Crystal & Symmetry & System & Functional & Remark & Result \\
\hline
Co3Si & I4/mcm & (101) surface, 4.0 Å film & PBEsol+DMFT & - & largest screened d-shell local moment in the paramagnetic phase 0.761 μ_B; maximum short-time (τ = 0) d-shell moment 1.571 μ_B; quasiparticle mass enhancement factor m*/mb 2.173 \\
YNbSi & I4/mmm & (100) surface plane, film 5.9 angstroms in thickness & PBEsol+DMFT & - & largest screened d-shell local moment in the paramagnetic phase 0.305 μ_B; maximum short-time (τ = 0) d-shell moment 1.801 μ_B; quasiparticle mass enhancement factor m*/mb 1.087 \\
CdMnBr4 & R-3m & - & PBEsol+DMFT & - & largest screened d-shell local moment in the paramagnetic phase 4.877 μ_B; maximum short-time (τ = 0) d-shell moment 4.889 μ_B \\
Rh₈Co & I4/mmm & (001) surface plane, film 3.7 angstroms in thickness & PBEsol+DMFT & not the ground state & largest screened d-shell local moment in the paramagnetic phase 1.565 μ_B; maximum short-time (τ = 0) d-shell moment 1.917 μ_B; quasiparticle mass enhancement factor m*/mb 2.154 \\
W₂Fe₃P & P6₃/mmc & neutral Fe on the P site, calculated in a cell of 36 atoms & PBEsol+DMFT & - & largest screened d-shell local moment in the paramagnetic phase 0.799 μ_B; maximum short-time (τ = 0) d-shell moment 1.948 μ_B \\
Mg2Rh4AlSi & P4/mmm & - & PBEsol+DMFT & - & largest screened d-shell local moment in the paramagnetic phase 0.016 μ_B; maximum short-time (τ = 0) d-shell moment 1.079 μ_B; quasiparticle mass enhancement factor m*/mb 1.084 \\
TiV₂Ta₃Ge₃ & Amm2 & - & PBEsol+DMFT & - & largest screened d-shell local moment in the paramagnetic phase 0.712 μ_B; maximum short-time (τ = 0) d-shell moment 1.976 μ_B; quasiparticle mass enhancement factor m*/mb 1.429 \\
Fe5Ge3 & P63/mcm & Al substituting for Fe (8-fold site), 1 in 20 & PBEsol+DMFT & - & largest screened d-shell local moment in the paramagnetic phase 1.815 μ_B; maximum short-time (τ = 0) d-shell moment 2.350 μ_B \\
TiMoC & R3m & (112̄0) surface plane, film 4.5 angstroms in thickness & PBEsol+DMFT & - & largest screened d-shell local moment in the paramagnetic phase 0.255 μ_B; maximum short-time (τ = 0) d-shell moment 1.787 μ_B; quasiparticle mass enhancement factor m*/mb 1.230 \\
TaNi₃ & Pm3̄n & Ti-for-Ta substitution, 1 of 8 replaced & PBEsol+DMFT & - & largest screened d-shell local moment in the paramagnetic phase 0.103 μ_B; maximum short-time (τ = 0) d-shell moment 1.625 μ_B \\
Sc8C3O & R-3m & Ti substituting for Sc (next to 3 C), 1 in 16 & PBEsol+DMFT & - & largest screened d-shell local moment in the paramagnetic phase 0.122 μ_B; maximum short-time (τ = 0) d-shell moment 1.543 μ_B \\
Mn₂Fe₃Ga₃ & Pmmm & neutral Fe vacancy (site 1 of 3), calculated in a cell of 32 atoms & PBEsol+DMFT & - & largest screened d-shell local moment in the paramagnetic phase 2.963 μ_B; maximum short-time (τ = 0) d-shell moment 3.258 μ_B \\